Computed values

When cobalt metal (Co) [Fm-3m, no. 225] is calculated with LDA, the net magnetic moment μ is 1.5 μB/atom. As measured, it has a saturation moment per atom of 1.7 μB (close-packed cubic).
We ran PBE on a Ga substitutional on Sn (Ga_Sn) in PbSnSSe [R3m, no. 160] (sublattice concentration 1/7) (remark: doubtful) and found that its energy of substitution is 0.3 eV.
When a Na substitutional on Mg (Na_Mg) in Mg2GaAl3O8 [C2/m, no. 12] (sublattice concentration 1/4) is calculated with PW91, the total spin moment ms of the cell is 1 Bohr magnetons and the largest atomic spin magnetic moment is 0.211 Bohr magnetons.
We ran PBEsol on the neutral S vacancy (V_S) (next to 6 Pb) in Pb2CdS2Se [P3m1, no. 156] (24-atom supercell, elemental reference states) and found that its energy of formation is 2.0 eV.
We ran r²SCAN+rVV10 on a 2D sheet of 10H-plumbous iodide (3-layer slab) and found that its electron affinity χ is 3.8 eV.
When the BaPbSn2S4(010) surface [C2/m, no. 12] (10.5 Å thick) is calculated with PBEsol, the average nearest-neighbor distance is 2.692 angstrom, the vertical distance between the film's topmost and bottommost nuclei is 8.834 angstrom and the shortest interatomic distance is 2.531 angstrom.
We ran optB88-vdW on neutral H at an interstitial site (H_i) in Hf4TiS10 [P-1, no. 2] (30-atom supercell, elemental reference states) (remark: doubtful: it includes the strain energy of another functional's geometry) and found that its energy of formation is 0.5 eV.
We ran PET-OMAD-S+D3(BJ) (machine-learned potential) on the K2CdZnBi2(11-20) surface [P-6m2, no. 187] (4.8 Å thick) and found that its surface energy γ is 0.6 J/m^2.
We ran PBEsol on Pb substituting for Ti (site 2 of 2) in Ti2NbVO8 [P1] (1 in 6) and found that its total spin moment ms of the cell is 4 Bohr magnetons and its largest atomic spin magnetic moment is 1.414 Bohr magnetons.
We ran PBEsol on Si5GeN8 [I-4, no. 82] and found that its B0 is 250 GPa.
We ran LDA on a 2D sheet of NbW2S6 [Cm, no. 8] (2-layer slab) and found that its density of states within about 0.2 eV of the Fermi energy is 0.348 states/eV per atom.
We ran LDA on the zinc blende indium monoantimonide(110) surface [F-43m, no. 216] (11.7 Å thick) and found that its electron affinity χ is 4.3 eV. Measurements on it find an electron affinity of 4.59 eV (single crystal, (110) face, photoelectric threshold minus gap).
We ran PBEsol on an I substitutional on Te (I_Te) (next to 3 Be and 1 Cd) in BeCd2Te3 [P3m1, no. 156] (sublattice concentration 1/12) and found that its lattice parameter along the a axis is 4.456 angstrom, its unit-cell parameter c is 10.79 angstrom, its mean dopant-site bond length (CN = 4) is 3.289 angstrom and its ΔV/V (per-atom volumes) is 3.158 %.
When the (11-20) surface of Al2PAs [P3m1] (5.9 Å film) is calculated with LDA (remark: doubtful: it includes the strain energy of another functional's geometry), the surface energy γ is 1.0 J/m^2.
When CdMgZn2S2Se2 [P2, no. 3] is calculated with HSE06@PBE, the theoretical electronic band gap is 2.6 eV.
We ran PBE+D3(BJ) on a sheet of Janus PtSSe [P3m1] (2 layers) and found that its cleavage energy is 0.7 J/m^2.